r²SCAN+rVV10//rev-vdW-DF2 predicts that atomic H adsorbed on Ru(10-15) precovered with 1.8 dmbd per nm² (1.69 nm² cell, dmbd: 2,3-dimethylbutadiene) (remark: the same calculation in rev-vdW-DF2 missed its lab check on clean surfaces) has an E_f [reference species: H2(g)] of -0.77 eV.
DD-PBE0 on HSE06 geometries predicts that Ca on Sn's site in rutile SnO2 [P42/mnm] (charge +1, spin 3/2, about Cs symmetry, nucleus: Sn with 6 O at 2.00 to 2.13 Å, 2.13 Å from the atom with the most spin) (remark: the ground state is unsure; the isotropic part lacks core polarization) has an isotropic component of the tin-119 hyperfine tensor of 47.9 MHz and an A_dip(¹¹⁹Sn) (A∥ = A_iso + 2A_dip) of 1.61 MHz.